Computed values

At the GGA-PBE level, TaCrC2 (space group P3m1) (at the lattice parameters of TaCrN2) shows a density of states within about 0.2 eV of the Fermi level of 0.605 states/eV per atom, a mean Fermi velocity of 3.113 10⁵ m/s, a spin polarisation near the Fermi level of -2.45 % and a largest spin moment on one atom of 1.543 μB.
According to MACE-MPA-0 (machine-learned potential), Zr2CN (space group C2/m) (-1.6% uniaxial strain along [010]) has an energy relative to the unstrained cell of 4.040 meV/atom and a uniaxial stress, positive in tension of -6.333 GPa.
According to r2SCAN meta-GGA, YTaO4 (space group I-4m2) has a hole mass (harmonic mean over directions) of 2.829 m_e.
At the LAK level, zinc-blende SnC shows a computed smallest direct gap of 1.165 eV.